crystal  space group  case  functional  remark  result  measured
Zn3BPO7  Cm  -  DD-RSH-CAM  -  computed widest band gap in the vicinity of the Fermi level 7.636 eV; computed ε(lowest unoccupied) − ε(highest occupied) 7.636 eV  -
Rb$_4$PbBr$_6$  No. 167  neutral point defect $\mathrm{V_{Br}}$, 44-atom simulation cell  HSE  -  computed widest band gap in the vicinity of the Fermi level 2.475 eV; computed ε(lowest unoccupied) − ε(highest occupied) 1.589 eV; total spin magnetic moment of the cell 1 Bohr magnetons; highest spin magnetic moment among all atomic sites 0.293 Bohr magnetons  -
MnAlB  No. 12  -  HSE  -  computed widest band gap in the vicinity of the Fermi level 0.658 eV; computed ε(lowest unoccupied) − ε(highest occupied) 0.658 eV  -
KNbO$_3$  No. 38  -  LDA  -  computed widest band gap in the vicinity of the Fermi level 2.157 eV; computed ε(lowest unoccupied) − ε(highest occupied) 2.157 eV  -
MgCdHgS$_3$  No. 8  -  HSE  -  computed widest band gap in the vicinity of the Fermi level 2.009 eV; computed ε(lowest unoccupied) − ε(highest occupied) 2.009 eV  -
Ba$_2$OsInO$_6$  No. 225  -  GGA-PBEsol  not the ground state  computed widest band gap in the vicinity of the Fermi level 0.226 eV; computed ε(lowest unoccupied) − ε(highest occupied) 0.226 eV  -
karrooite (MgTi$_2$O$_5$)  -  point defect $\mathrm{Ru_{Ti}}$, 1-in-12 replacement  HSE  -  computed widest band gap in the vicinity of the Fermi level 2.467 eV; computed ε(lowest unoccupied) − ε(highest occupied) 2.467 eV; total spin magnetic moment of the cell 2 Bohr magnetons  undoped MgTi2O5 (pseudobrookite, Cmcm): band gap 3.4 eV
SiSn  Pmm2  C substituting for Sn (site 4 of 6), 4.17% C  HISS  -  computed widest band gap in the vicinity of the Fermi level 0.515 eV; computed ε(lowest unoccupied) − ε(highest occupied) 0.515 eV  -
C40 CrSi$_2$  -  point defect $\mathrm{Pd_{Si}}$, 1-in-18 replacement  HSE  -  computed widest band gap in the vicinity of the Fermi level 0.582 eV; computed ε(lowest unoccupied) − ε(highest occupied) 0.107 eV  undoped CrSi2 (C40, P6222): band gap 0.35 eV (thermal gap, resistivity and Hall effect)
rock-salt ScN  -  point defect $\mathrm{Ru_{Sc}}$, 1-in-16 replacement  r²SCAN  -  computed widest band gap in the vicinity of the Fermi level 0.776 eV; computed ε(lowest unoccupied) − ε(highest occupied) 0.000 eV  undoped ScN (Fm-3m): band gap 0.9 eV
Cd$_2$HgS$_2$Se  No. 119  neutral point defect $\mathrm{Hg_{Cd}}$, 30-atom simulation cell  SCAN+rVV10  -  computed widest band gap in the vicinity of the Fermi level 0.449 eV; computed ε(lowest unoccupied) − ε(highest occupied) 0.449 eV  -
Mg2PdO4  Cmmm  S substituting for O (4-fold site), 6.25% S  DD-RSH-CAM  -  computed widest band gap in the vicinity of the Fermi level 3.800 eV; computed ε(lowest unoccupied) − ε(highest occupied) 3.800 eV  -
MgO  -  point defect $\mathrm{Sr_{Mg}}$, 1-in-27 replacement  HSE  -  computed widest band gap in the vicinity of the Fermi level 6.274 eV; computed ε(lowest unoccupied) − ε(highest occupied) 6.274 eV  undoped MgO (rock-salt, Fm-3m): band gap 7.8 eV (approximate)
In3AlN4  Pmn21  neutral N vacancy (site 3 of 4), 32-atom cell  HSE  -  computed widest band gap in the vicinity of the Fermi level 1.354 eV; computed ε(lowest unoccupied) − ε(highest occupied) 0.000 eV  -
Sr$_2$Bi$_2$O$_2$S$_3$  No. 12  -  LDA  -  computed widest band gap in the vicinity of the Fermi level 1.372 eV; computed ε(lowest unoccupied) − ε(highest occupied) 1.372 eV  -
Zn$_7$S$_6$Te  No. 8  neutral point defect $\mathrm{V_{S}}$ (site 5 of 6), 42-atom simulation cell  PBEsol+D3(BJ)  -  computed widest band gap in the vicinity of the Fermi level 1.247 eV; computed ε(lowest unoccupied) − ε(highest occupied) 1.247 eV  -
In$_5$Ga$_3$Se$_4$S$_4$  No. 1  point defect $\mathrm{Sb_{Se}}$ (site 2 of 4), 1-in-8 replacement  HSE06+D3(BJ)  -  computed widest band gap in the vicinity of the Fermi level 0.443 eV; computed ε(lowest unoccupied) − ε(highest occupied) 0.000 eV; total spin magnetic moment of the cell 1 Bohr magnetons; highest spin magnetic moment among all atomic sites 0.206 Bohr magnetons  -
LiLuC$_2$O$_6$  No. 148  point defect $\mathrm{Y_{Lu}}$, 1-in-4 replacement  HSE12  -  computed widest band gap in the vicinity of the Fermi level 7.125 eV; computed ε(lowest unoccupied) − ε(highest occupied) 7.125 eV  -
CuInAl4O8  F-43m  neutral Cu-on-In antisite, 56-atom cell  HISS  -  computed widest band gap in the vicinity of the Fermi level 1.994 eV; computed ε(lowest unoccupied) − ε(highest occupied) 0.000 eV; total spin magnetic moment of the cell 2 Bohr magnetons; highest spin magnetic moment among all atomic sites 0.406 Bohr magnetons  -
ScInN$_2$  No. 26  neutral point defect $\mathrm{V_{N}}$ (site 2 of 2), 32-atom simulation cell  GGA-PBEsol  doubtful: the moment doesn't fit the electron count, so bands are partly filled on this k-mesh  computed widest band gap in the vicinity of the Fermi level 1.427 eV; computed ε(lowest unoccupied) − ε(highest occupied) 0.000 eV  -
Li$_2$TlI$_3$  No. 115  -  HSE  -  computed widest band gap in the vicinity of the Fermi level 3.747 eV; computed ε(lowest unoccupied) − ε(highest occupied) 3.747 eV  -
portlandite (CaH$_2$O$_2$)  -  -  HSE06+D3(BJ)  -  computed widest band gap in the vicinity of the Fermi level 6.134 eV; computed ε(lowest unoccupied) − ε(highest occupied) 6.134 eV  -
TaCl$_3$Br  No. 71  point defect $\mathrm{Se_{Br}}$, 1-in-8 replacement  rVV10  -  computed widest band gap in the vicinity of the Fermi level 0.503 eV; computed ε(lowest unoccupied) − ε(highest occupied) 0.503 eV  -
baddeleyite TiO$_2$  -  point defect $\mathrm{Sc_{Ti}}$, 1-in-8 replacement  HSE  doubtful: the run may have ended in a false, metastable or unconverged electronic or spin state  computed widest band gap in the vicinity of the Fermi level 3.815 eV; computed ε(lowest unoccupied) − ε(highest occupied) 0.000 eV  TiO2 (TiO2(B)): band gap 3.0 eV (n-type)